Calculated properties

## Cs2Be2(SO4)3 (Imm2)
DD-r2SCANH with spin-orbit coupling results
computed bandgap: 9.5 eV

## CuVN2 (I-42d)
HSE06 hybrid DFT results
computed bandgap: 0.4 eV

## RbCdCl3 (rubidium cadmium trichloride) (Pnma, orthorhombic)
HSE06 hybrid DFT results
computed bandgap: 5.1 eV

## SrTlF3 (P4/nmm, tetragonal)
HSE06 hybrid DFT results
computed bandgap: 4.6 eV

## KCrO2 (R-3m)
HSE06 hybrid DFT results
computed bandgap: 4.8 eV

## Th2Na3CsF12 (P-3, trigonal)
r2SCAN meta-GGA results
computed bandgap: 7.3 eV

## Be5Mn9Si13 (I4mm, tetragonal)
r2SCAN meta-GGA results
computed bandgap: 0.0 eV

## CuBiSe2 (P3m1, trigonal)
HSE06 hybrid DFT results
computed bandgap: 0.8 eV